With r²SCAN+SOC, we obtain for Ta5Nb3C2N2 (P3m1) a density of states within about 0.4 eV of the Fermi level of 0.369 states/eV per atom.
Calculations on a Ge-for-Ga substitution (Ge_Ga) in monoclinic Ga2Zn4Ba3 (C2/m, monoclinic) (Ge doping level: 16.7%) with r2SCAN yield a density of states within about 0.4 eV of the Fermi level of 0.785 states/eV per atom.
With PBEsol, we obtain for a Pd-for-Rh substitution (Pd_Rh) in tetragonal In2Rh (P4/mmm, tetragonal) (on 1 of 8 sublattice sites) a density of states within about 0.4 eV of the Fermi level of 0.486 states/eV per atom.
With LDA, we obtain for a Li-for-Cu substitution (Li_Cu) (next to 4 Ag and 8 Al) in orthorhombic Al12Cu3Ag (Fmmm, orthorhombic) (on 1 of 6 sublattice sites) a density of states within about 0.4 eV of the Fermi level of 0.293 states/eV per atom.
With WC, we obtain for a Nb-for-Ta substitution (Nb_Ta) in tetragonal AlPt9Ta2 (P4/mmm, tetragonal) (on 1 of 4 sublattice sites) a density of states within about 0.4 eV of the Fermi level of 0.663 states/eV per atom.
Calculations on monoclinic BiSn2Ag (P21/m, monoclinic) with HSE06 yield a density of states within about 0.4 eV of the Fermi level of 0.399 states/eV per atom.
With PBEsol, we obtain for a neutral Cu-site vacancy (V_Cu) in tetragonal CuRh5Ti4 (P4/mmm, tetragonal) (40-atom supercell) a density of states within about 0.4 eV of the Fermi level of 0.868 states/eV per atom.
Calculations on Cr substituting for Mo (site 4 of 5) in W3Mo5 (Pmm2) (20% Cr) with vdW-DF yield a density of states within about 0.4 eV of the Fermi level of 0.654 states/eV per atom.
Calculations on a neutral Tb vacancy in TbCuSi (P63/mmc) (24-atom cell) with PBEsol yield a density of states within about 0.4 eV of the Fermi level of 2.219 states/eV per atom, a spin polarisation near the Fermi level of -78.26 %, a net spin moment of the cell of 42.99 μB and a largest spin moment on one atom of 5.973 μB.
With LDA, we obtain for a Pb-for-Ga substitution (Pb_Ga) in MAX-phase GaV2C (on 1 of 8 sublattice sites) a density of states within about 0.4 eV of the Fermi level of 0.627 states/eV per atom.
Calculations on orthorhombic InAuCo (Imma, orthorhombic) with PBEsol yield a density of states within about 0.4 eV of the Fermi level of 0.913 states/eV per atom, a spin polarisation near the Fermi level of -47.64 % and a largest spin moment on one atom of 0.812 μB.
Calculations on a Sn-for-Ta substitution (Sn_Ta) in tetragonal RhTaZr2 (P4/mmm, tetragonal) (on 1 of 8 sublattice sites) with PBEsol yield a density of states within about 0.4 eV of the Fermi level of 0.899 states/eV per atom.